Calculated properties

Ni2CuIn2(10-10) [P-3m1], d_slab = 14.3 Å | HSE (remark: doubtful: it includes the strain energy of another functional's geometry) | surface formation energy: 1.47 J m⁻²
Ag6Al(001) [C2/m], d_slab = 12.6 Å | EAM (force field) | surface formation energy: 1.11 J m⁻²
Ag2Cu3Al8(110) [Cmmm], d_slab = 20.5 Å | HSE (remark: doubtful: it includes the strain energy of another functional's geometry) | surface formation energy: 1.08 J m⁻²
δ-Al3Ni2(11-20) [P-3m1], d_slab = 4.0 Å | GGA-PBEsol | surface formation energy: 1.89 J m⁻²
KO3Br(11-20) [R3m], d_slab = 5.9 Å | GGA-PBEsol | surface formation energy: 0.16 J m⁻²
L12 TiIr3(111) [Pm-3m], d_slab = 8.9 Å | r²SCAN | surface formation energy: 2.74 J m⁻²
BaB6 [Pm-3m], (311) surface, 3.8 Å film | r²SCAN+rVV10+SOC (remark: doubtful: it includes the strain energy of another functional's geometry) | surface formation energy: 2.13 J m⁻²
PdNi5(11-20) [P-3m1], d_slab = 7.6 Å | MEAM (force field) | surface formation energy: 1.84 J m⁻²
Sc3NiZn2 [P4/mmm], (101) surface, 12.3 Å film | MACE-MPA-0 (machine-learned potential) | surface formation energy: 1.36 J m⁻²
Au5Cu4Ge [P4/mmm], (110) surface, 8.8 Å film | r²SCAN | surface formation energy: 1.02 J m⁻²
MgHg2Te3 [Cmc21], (100) surface, 20.6 Å film | MACE-MPA-0 (machine-learned potential) | surface formation energy: 0.06 J m⁻²
Sb4Se3Te3 [Immm], (100) surface, 8.5 Å film | BLYP (remark: doubtful: it includes the strain energy of another functional's geometry) | surface formation energy: -0.01 J m⁻²
CaNbO3(100) [Pnma], d_slab = 11.3 Å | GGA-PBEsol | surface formation energy: 1.38 J m⁻²
BaAu4As2(100) [C2/m], d_slab = 4.0 Å | GGA-PBEsol | surface formation energy: 0.68 J m⁻²
V2CrCo(110) [P4/mmm], d_slab = 4.1 Å | r²SCAN (remark: doubtful) | surface formation energy: 2.67 J m⁻²
BaAlSiF(101) [P4/nmm], d_slab = 11.5 Å | DFT-LDA (remark: doubtful: it includes the strain energy of another functional's geometry) | surface formation energy: 0.75 J m⁻²
ZrAg2In(110) [Fm-3m], d_slab = 9.5 Å | PET-OMAD-S (machine-learned potential) | surface formation energy: 1.18 J m⁻²
Pt5AgZn6 [Cmmm], (010) surface, 18.0 Å film | WC (remark: doubtful: it includes the strain energy of another functional's geometry) | surface formation energy: 2.03 J m⁻²
MgSi2O5(001) [Cmcm], d_slab = 14.4 Å | HSE | surface formation energy: 0.84 J m⁻²
HgZnSe2(010) [Cm], d_slab = 6.2 Å | SG4 (remark: doubtful: it includes the strain energy of another functional's geometry) | surface formation energy: 0.26 J m⁻²
Pd3Au4Cu(010) [C2/m], d_slab = 4.0 Å | DFT-LDA (remark: doubtful: it includes the strain energy of another functional's geometry) | surface formation energy: 2.02 J m⁻²
AgInZrTe3(010) [P21/m], d_slab = 8.2 Å | DFT-LDA (remark: doubtful: it includes the strain energy of another functional's geometry) | surface formation energy: 0.53 J m⁻²
Cs2Ge3Te5 [C2/m], (010) surface, 4.3 Å film | GGA-PBEsol | surface formation energy: 0.20 J m⁻²
V4ZnC2S(11-20) [P-6m2], d_slab = 7.5 Å | GGA-PBEsol | surface formation energy: 2.59 J m⁻²
Ag2Al(010) [P21/m], d_slab = 6.0 Å | TM (remark: doubtful: it includes the strain energy of another functional's geometry) | surface formation energy: 1.36 J m⁻²
Y4Pd2Ag(10-11) [R-3m], d_slab = 8.4 Å | GGA-PBEsol | surface formation energy: 1.01 J m⁻²
WCo [R-3m], (11-20) surface, 6.7 Å film | GGA-PBEsol | surface formation energy: 2.91 J m⁻²
Cd2In2O5(11-20) [R3m], d_slab = 7.1 Å | HSE | surface formation energy: 0.80 J m⁻²
K2NaNbSe4(100) [I-42m], d_slab = 8.0 Å | HSE (remark: doubtful: the cells may differ in a second way, such as a distortion that only some of them made, so their differences needn't come from the stated change) | surface formation energy: 0.15 J m⁻²
LiCu2Si(110) [Fm-3m], d_slab = 6.0 Å | r²SCAN | surface formation energy: 1.23 J m⁻²
Mo2Cr(0001) [P-3m1], d_slab = 7.9 Å | DFT-LDA (remark: doubtful: it includes the strain energy of another functional's geometry) | surface formation energy: 3.58 J m⁻²
TiPd4Al3(11-20) [R-3m], d_slab = 10.9 Å | WC (remark: doubtful: it includes the strain energy of another functional's geometry) | surface formation energy: 1.59 J m⁻²